Computed values

| Crystal | Space group | Case | Theory | Enthalpy of formation [eV per atom] |
|---|---|---|---|---|
| orthorhombic Sc₆Ir₂Al | #71 | - | r2SCAN meta-GGA | -0.67 |
| orthorhombic HfIr₂B₂ | #70 | - | r2SCAN meta-GGA | -0.57 |
| SrFeScO4 | R3m | - | r2SCAN+U | -2.79 |
| spinel MgSc2Se4 | Fd-3m | - | DFT (PBE) | -1.58 |
| monoclinic KHBOF₃ | #4 | - | r2SCAN+rVV10 | -2.69 |
| orthorhombic Li₅Ti₃O₈ | #22 | - | r2SCAN+U | -2.87 |
| tetragonal MnFeSbO₆ | #102 | - | r2SCAN+rVV10 | -1.79 |
| monoclinic Li₄SbS₂Br₃ | #12 | - | r2SCAN+D4 | -1.33 |
| tetragonal Li₂PbGeS₄ | #121 | - | r2SCAN+rVV10 | -0.96 |
| hexagonal Si (silicon) | #178 | - | r2SCAN meta-GGA | 0.07 |
| kyawthuite (BiSbO4) | C2/c | - | r2SCAN meta-GGA | -1.52 |
| δ-magnesium borohydride | - | - | r2SCAN+rVV10 | -0.22 |
| NpPuAs3Te | P21/m | - | r2SCAN meta-GGA | -1.02 |
| Hf3Ta2V2O13 | C2/m | - | DFT (PBE) | -2.84 |
| trigonal ScMnSb₂ | #164 | - | r2SCAN meta-GGA | -0.63 |
| orthorhombic ScPt₂Al | #63 | - | DFT (PBE) | -1.10 |
| orthorhombic TiMn₂Si₆ | #21 | NSP calculation | r2SCAN meta-GGA | -0.24 |
| rhombohedral EuBe₃Al₂O₇ | #160 | - | r2SCAN meta-GGA | -3.12 |
| TiPO3F3 | Pca21 | - | r2SCAN+rVV10 | -3.06 |
| cubic MoOs | #221 | - | r2SCAN meta-GGA | 0.39 |
| cubic Cs₃AlF₆ (cesium hexafluoroaluminate) | #225 | - | DFT (PBE) | -3.12 |
| monoclinic Hf₂N₂Te | #15 | - | r2SCAN meta-GGA | -1.65 |
| LiVMoCl6 | P312 | - | r2SCAN+U+rVV10 | -1.54 |
| monoclinic K₂AgAuBr₆ | #14 | - | r2SCAN+rVV10 | -0.98 |